DFT results

At the HSEsol level, wurtzite AlSb shows a computed band gap of 1.55 eV. In experiments on AlSb (zincblende, F-43m), the band gap is 1.63 eV.
According to LDA, FeIr4 in I4/m (remark: not the ground state) has a computed band gap of 0.00 eV.
According to HSEsol, SnPbLa2O6 in R-3 has a computed band gap of 3.30 eV.
According to HSE06, CsGeF3 in P21/m has a computed band gap of 4.91 eV.
At the ωB97X level, ScGeTe3 in P-31m shows a computed band gap of 4.82 eV.
According to HSE06, chalcopyrite CdSiP2 (+1.2% uniaxial strain along [110]) has a computed band gap of 1.94 eV. In experiments on unstrained CdSiP2 (chalcopyrite, I-42d), the band gap is 2.2 eV (298 K).
According to PBEsol+SOC, Ta4Ti in R-3m (-3.6% biaxial strain in the (0001) plane) has a computed band gap of 0.00 eV.
According to HSE06, PbSrF6 in R-3 (on the lattice of BaPbF6) has a computed band gap of 5.08 eV.
According to HSE12s, ScCaSb in I4/mmm has a computed band gap of 0.00 eV.
At the HSE06 level, ordered ZnSe0.6S0.2Te0.2 in Cm (+2% biaxial strain in the (001) plane) shows a computed band gap of 2.03 eV.
According to LDA, NbMo in Cmmm has a computed band gap of 0.00 eV.
According to HSE06, InLa2Si2 in Immm has a computed band gap of 0.00 eV.